1. Ba3GaO5(101) slab (I4/mcm): DFT-r2SCAN ionization potential (IP) 4.8 eV
2. Li5GaGe2O8 (P21), (102) surface: DFT-r2SCAN ionization potential (IP) 5.7 eV
3. NiSc4O8 (Cmmm), (112) surface, no spin: r2SCAN+U+rVV10 ionization potential (IP) 5.7 eV
4. AsMg2P3Sn2(30-1) slab (C2): r2SCAN+rVV10 ionization potential (IP) 5.4 eV